DFT results

reaction Ru(Me-amd)2* → Ru(CH3NC(CH3)NCH2)(Me-amd)* + H* on Ru(0001), Me-amd: N,N'-dimethylacetamidinate / rev-vdW-DF2 / breaking C-H bond distance at the TS: 1.53 Å / imaginary frequency of the transition state (magnitude, rigid slab): 955 cm⁻¹ / net Bader charge of the adsorbate at the transition state: -0.83 e / ZPE(TS) − ZPE(reactant state): -0.16 eV
CHNH2(ads) → CNH2(ads) + H(ads) on the Mo(111) surface / rev-vdW-DF2 / breaking C-H bond distance at the TS: 1.38 Å / imaginary frequency of the transition state (magnitude, rigid slab): 637 cm⁻¹ / net Bader charge of the adsorbate at the transition state: -0.97 e / ZPE(TS) − ZPE(reactant state): -0.14 eV
CCHCH2CCCHCHC(ads) → CCHCHCCCH2CC(ads) + H(ads) on the Ir(211) surface / rev-vdW-DF2 / breaking C-H bond distance at the TS: 1.46 Å / imaginary frequency of the transition state (magnitude, rigid slab): 773 cm⁻¹ / net Bader charge of the adsorbate at the transition state: -0.85 e / ZPE(TS) − ZPE(reactant state): -0.15 eV